Li3VS3Se [No. 160] by hybrid DFT (HSE06) -> highest zone-centre vibration of the computed cell 531.4 cm⁻¹
Sr4Au6GaSi [No. 42] by PET-MAD-S 1.6 (machine-learned potential) -> highest zone-centre vibration of the computed cell 315.1 cm⁻¹